Calculated properties

cyclo[C(C)CCC(C)CHCH] adsorbed on Ru(10-15) by rev-vdW-DF2 (remark: this method missed its lab check) → formation energy with CH4(g) and H2(g) as reference states 8.89 eV
fluorine substituting for oxygen in amorphous indium gallium zinc oxide (In:Ga:Zn = 3:1:1), at an O site originally bonded to Ga at 1.86 Å, Zn at 2.06 Å, In at 2.34 Å, In at 2.48 Å, Fermi level at the conduction band minimum, against ½F2 and ½O2 by HSE06 (remark: a learned potential made the glass; not checked against measurements; one site in one model) → E_f (q = +1) -1.70 eV, E_f (q = -1) 0.70 eV